According to PBEsol, Sn3Pb4S6Se (space group Cm) (at 4 GPa) has a volume per atom of 23.7 A^3/atom.
According to SevenNet-l3i5+D3(BJ) (machine-learned potential), Ba2SbAsO6 (space group Cm) has a volume per atom of 15.1 A^3/atom.
At the HISS level, C4H14Br2CoN2O6 (space group P21/c) shows a volume per atom of 11.7 A^3/atom.
According to SevenNet-l3i5 (machine-learned potential), TiAl2MnO6 (space group R3) (+0.5% biaxial strain in the (0001) plane) (remark: not the ground state) has a volume per atom of 9.9 A^3/atom.
At the HISS+SOC level, GaAuZr (space group P63/mmc) shows a volume per atom of 18.0 A^3/atom.
According to LDA, Hg3MnSe4 (space group P-43m) (spins ferromagnetic) has a volume per atom of 26.5 A^3/atom.
At the r2SCAN level, In2Co2Ir2ZrHf (space group P-4m2) shows a volume per atom of 16.4 A^3/atom.
At the r2SCAN level, Bi2Ba5OSe (space group P4/mmm) shows a volume per atom of 38.1 A^3/atom.
According to PBEsol, V2Zn3O8 (space group R-3m) (+1% biaxial strain in the (0001) plane) has a volume per atom of 11.1 A^3/atom.
At the PET-OMAD-S (machine-learned potential) level, Sr3Sb2O8 (space group R-3m) (+2% biaxial strain in the (0001) plane) shows a volume per atom of 16.0 A^3/atom.
At the MACE-MPA-0 (machine-learned potential) level, Sn2FeBa3O9 (space group P-3m1) (at 5 GPa) shows a volume per atom of 13.7 A^3/atom.
At the PBEsol level, Zn2Co2La (space group I4/mmm) shows a volume per atom of 16.2 A^3/atom.
At the MACE-MPA-0 (machine-learned potential) level, GaSc2YN4 (space group P1) (Cm order with 46% unlike pairs) shows a volume per atom of 12.1 A^3/atom.
According to PBEsol, Lu3S4 (space group I-43d) has a volume per atom of 18.5 A^3/atom.
According to HSE06, Rb2TeCl4Br2 (space group I4/mmm) has a volume per atom of 33.4 A^3/atom.
At the PBEsol level, Ga3Co12Ir (space group P4/mmm) shows a volume per atom of 11.1 A^3/atom.
According to r2SCAN, Mg3Cd2S3Se2 (space group Imm2) (+0.8% biaxial strain in the (010) plane) has a volume per atom of 25.2 A^3/atom.
At the LDA level, InCo2Zr (space group Fm-3m) shows a volume per atom of 14.3 A^3/atom.
According to PBEsol, Al3NiPt2 (space group I-42d) has a volume per atom of 16.4 A^3/atom.
According to r2SCAN, In2PdIr2MnTi2 (space group P-4m2) has a volume per atom of 15.5 A^3/atom.
According to MEAM (force field), PtFe2 (space group P-3m1) (at 10 GPa) has a volume per atom of 12.2 A^3/atom.
At the HSE06 level, Mg3Cu4In (space group I4/mmm) shows a volume per atom of 15.9 A^3/atom.
According to PET-OMAD-S+D3(BJ) (machine-learned potential), C54H58Ge2 (space group P-1) has a volume per atom of 8.9 A^3/atom.
At the PBEsol level, HfAg2Cs2S4 (space group C222) shows a volume per atom of 27.8 A^3/atom.